DFT results

At the DFT-r2SCAN level, the (111) face of gamma-Ge3N4 (outermost layer a half-occupied layer of Ge, subsurface Ge and 4 N) shows a surface energy γ of 2.6 J/m^2.

At the DFT-r2SCAN level, the (112) face of gamma''-NbNi3 [I4/mmm, No. 139] (outermost layer NbNi3, subsurface NbNi3) shows a surface energy γ of 2.4 J/m^2.

At the DFT-r2SCAN level, the (110) face of chalcopyrite BeSnAs2 [I-42d, No. 122] (outermost layer As, subsurface BeSn) shows a surface energy γ of 0.8 J/m^2.

At the DFT-r2SCAN level, the (110) face of Ba1 Bi2 F8 [C2/m, No. 12] (outermost layer F, subsurface BiF) shows a surface energy γ of 0.5 J/m^2.

According to r²SCAN+rVV10, the (10-12) surface of RbMgCl3 [P63/mmc] (ending in half a plane of Cl over Mg) has a surface energy γ of 0.4 J/m^2.

At the DFT-r2SCAN level, the (001) surface of SrPd2Ge2 [I4/mmm] (ending in half a plane of Sr over Ge) shows a surface energy γ of 1.0 J/m^2.

At the DFT-r2SCAN level, the (110) face of Ga1 La2 Rh2 [Cmce, No. 64] (outermost layer a half-occupied layer of Ga, subsurface LaRh) shows a surface energy γ of 1.1 J/m^2.

At the DFT-r2SCAN level, the (101) face of tetragonal NaAlH4 (outermost layer H, subsurface H, Al and H) shows a surface energy γ of 0.3 J/m^2.

At the DFT-r2SCAN level, the (10-10) surface of BaCaMgF6 [P-31c] (ending in Mg (out of CaMg) over 2 F, 2 F, Ca (out of CaMg) and 2 F) shows a surface energy γ of 0.7 J/m^2.

According to DFT-r2SCAN, the (0001) surface of Ni3Sn-type LaAl3 [P63/mmc] (ending in LaAl3 over LaAl3) has a surface energy γ of 1.3 J/m^2.

At the DFT-r2SCAN level, the (100) face of Al1 Ca3 Zn3 [Cmcm, No. 63] (outermost layer Al1 Ca3 Zn3, subsurface Al1 Ca3 Zn3) shows a surface energy γ of 0.9 J/m^2.

At the DFT-r2SCAN level, the (110) face of Ag1 Y1 [Pm-3m, No. 221] (outermost layer Ag1 Y1, subsurface Ag1 Y1) shows a surface energy γ of 1.1 J/m^2.